According to r²SCAN, the (10-10) surface of PdPtSb2 (space group P-3m1) (10.7 Å film) has an electron work function of 4.65 eV.
According to HSE, a (1 1 0) slab of YZrZn2 (space group P4/mmm) (d_slab = 9.6 Å) has an electron work function of 3.52 eV.
At the r²SCAN level, the (100) surface of PtAuCuIn (space group I-4m2) (9.9 Å film) shows an electron work function of 4.41 eV.
At the DFT-LDA level, a (1 1 0) slab of Pd4AuSn (space group C2/m) (d_slab = 14.2 Å) shows an electron work function of 5.01 eV.
At the optB86b-vdW level, a (0 0 1) slab of YCu4 (space group I4/mmm) (d_slab = 8.9 Å) shows an electron work function of 3.64 eV.
According to r²SCAN, a (1 0 0) slab of IrCu (space group C2/m) (d_slab = 17.1 Å) has an electron work function of 5.18 eV.
At the r²SCAN level, a (100) film of Y2RhSi2 (about 13 Å thick (on the ordered crystal's own axes), with La for the outermost Y) shows an electron work function of 2.85 eV.
According to r²SCAN, the (11-20) surface of Zr2Ni4ZnAl (space group P-3m1) (10.1 Å film) has an electron work function of 4.32 eV.
At the r²SCAN level, a (0 1 0) slab of TiTaMo3 (space group Fmm2) (d_slab = 4.5 Å) shows an electron work function of 4.62 eV.
At the r²SCAN level, a (1 0 0) slab of NaAlSi (space group P4/nmm) (d_slab = 6.2 Å) shows an electron work function of 3.88 eV.
At the HSE level, a (0 0 1) slab of WRu12 (space group Im-3) (d_slab = 3.6 Å) shows an electron work function of 4.67 eV.
At the HSE level, a (1 1 0) slab of Fe2CoPd3 (space group P4/mmm) (d_slab = 7.5 Å) (remark: doubtful: the cells may be in different spin or electronic states, so their differences needn't come from the stated change) shows an electron work function of 4.38 eV.
According to GGA-PBEsol, a (1 1 0) slab of Zr6C3O2 (space group C2/m) (d_slab = 9.4 Å) has an electron work function of 3.31 eV.
At the DFT-LDA level, a (11-20) slab of CaPtAs (space group P-6m2) (d_slab = 8.4 Å) shows an electron work function of 4.27 eV.
According to r2SCAN+SOC, a (1 0 0) slab of TiTa (space group Cmmm) (d_slab = 9.3 Å) (remark: doubtful: the cells may differ in a second way, such as a distortion that only some of them made, so their differences needn't come from the stated change) has an electron work function of 4.56 eV.
At the r2SCAN+rVV10 level, a (0 1 0) slab of Ni2AlP (space group P2_1/c) (d_slab = 8.2 Å) shows an electron work function of 4.77 eV.
According to HSE, arsenic substituting for tellurium (As_Te) (site 2 of 3) in a sheet of Bi2Te3 (substitution level 1/18) has an electron work function of 5.43 eV.
At the GGA-PBEsol level, a (1 1 0) slab of Co3Pt4Cu (space group P4/mmm) (d_slab = 7.6 Å) shows an electron work function of 5.22 eV.
According to HSE, a (1 0 0) slab of CaPtAl (space group Pnma) (d_slab = 14.2 Å) has an electron work function of 4.06 eV.
At the GGA-PBEsol level, a (1 1 0) slab of MnFePtNi3 (space group P4mm) (d_slab = 5.6 Å) shows an electron work function of 4.90 eV.
At the HSE level, a (0 0 1) slab of UBi2 (space group P4/nmm) (d_slab = 8.8 Å) (remark: not the ground state) shows an electron work function of 4.27 eV.
At the HSE level, a (10-10) slab of MoNiAs (space group P-62m) (d_slab = 15.5 Å) shows an electron work function of 4.24 eV.
At the GGA-PBEsol level, a (1 1 0) slab of Ba3Ga4Si2 (space group C2/m) (d_slab = 8.1 Å) shows an electron work function of 3.31 eV.
At the GGA-PBEsol level, a (0 1 0) slab of YPdGa2 (space group Cmcm) (d_slab = 15.0 Å) shows an electron work function of 3.41 eV.
At the HISS level, a (1 0 1) slab of Nb4MoGe3 (space group I4/mcm) (d_slab = 9.0 Å) shows an electron work function of 4.14 eV.
At the HSE level, a (1 0 1) slab of CuInSn (space group P4_2/mmc) (d_slab = 14.6 Å) shows an electron work function of 4.20 eV.
At the GGA-PBEsol level, a (11-20) slab of Au2CuSn3 (space group P6_322) (d_slab = 7.4 Å) shows an electron work function of 4.29 eV.
At the HSE level, a (1 1 0) slab of Co3Zn (space group P4/mmm) (d_slab = 5.3 Å) (remark: doubtful) shows an electron work function of 4.11 eV.
At the DFT-LDA level, a (1 0 0) slab of ZrIrCu (space group Cmcm) (d_slab = 8.4 Å) shows an electron work function of 4.26 eV.
According to r²SCAN, a (1 1 0) slab of InGaBi2 (space group C2/m) (d_slab = 4.3 Å) (remark: doubtful) has an electron work function of 4.01 eV.
According to r²SCAN, a thin (001)-oriented layer of La2Au4Ag3 (slab thickness of about 7 Å, indexed in the ordered cell, Au atoms nearest the surface replaced with Pt) has an electron work function of 3.71 eV.
According to GGA-PBEsol, a (1 1 0) slab of WFePt2 (space group P4/mmm) (d_slab = 7.7 Å) has an electron work function of 5.02 eV.